According to HSE06 hybrid DFT, rhombohedral Zn3MgS2Se2 (R3m) has a cell volume per atom of 18.0 A^3/atom.

According to revTPSS, WC-type ruthenium monoboride has a cell volume per atom of 10.0 A^3/atom.

According to HSE06 hybrid DFT, rhombohedral Ga2In5P5As2 (R3m) (at 3 GPa) has a cell volume per atom of 24.0 A^3/atom.

At the HSE06 hybrid DFT level, Ti3MoAl2C2 (P3m1) shows a cell volume per atom of 13.4 A^3/atom.